{"formula": "TaMo2C3", "sg": "No. 194", "xc": "a learned potential, at 300 K with vibrations, on a structure that the potential relaxed and DFT didn't", "volume at 300 K with vibrations by a learned potential [Å³ per atom]": 10.55}
{"formula": "MnFe4Co6Si", "sg": "No. 71", "xc": "a learned potential, at 300 K with vibrations, on a structure that the potential relaxed and DFT didn't", "volume at 300 K with vibrations by a learned potential [Å³ per atom]": 11.46}
{"formula": "Y2Ni2O7", "sg": "Fd-3m", "xc": "a learned potential, at 300 K with vibrations, on a structure that the potential relaxed and DFT didn't", "volume at 300 K with vibrations by a learned potential [Å³ per atom]": 10.79}